DFT results

At the r2SCAN level, monoclinic Ge₄Ir₃Ni(011) (Pm) (non-spin-polarized) shows a surface energy σ of 1.45 J m-2.
According to r2SCAN, monoclinic Ba₂O₈Si₃(100) (P2₁) has a surface energy σ of 0.81 J m-2.
According to r2SCAN, orthorhombic Ge₉Rh₂V₂(071) (Imm2) (remark: may be polar) has a surface energy σ of 1.25 J m-2.
At the r2SCAN level, orthorhombic CuF₂O₂Rb₃(107) (Immm) shows a surface energy σ of 0.30 J m-2.
At the r2SCAN+rVV10 level, triclinic Ag₃CuSi₂Te₆(010) (P1) shows a surface energy σ of 0.40 J m-2.
At the r2SCAN+rVV10 level, hexagonal As₃S₃SeSi₃W₂(10-13) (P-6) (remark: may be polar) shows a surface energy σ of 0.95 J m-2.
At the r2SCAN level, orthorhombic Cd₃Na₂O₆Sn(103) (Fddd) shows a surface energy σ of 0.70 J m-2.
At the r2SCAN level, the (110) surface of V2FeB2 (P4/mbm) shows a surface energy σ of 3.80 J m-2.
At the r2SCAN+U level, tetragonal CuOTl(110) (I-4m2) shows a surface energy σ of 0.23 J m-2.
At the r2SCAN+rVV10 level, monoclinic BiGa₃InKNa₃Sb₁₅(010) (Pm) shows a surface energy σ of 0.73 J m-2.
According to r2SCAN, trigonal Ga₅KP₆Sn(0001) (P3m1) (remark: may be polar) has a surface energy σ of 0.61 J m-2.
At the r2SCAN+rVV10 level, triclinic RbSbSeTe(110) (P1) shows a surface energy σ of 0.24 J m-2.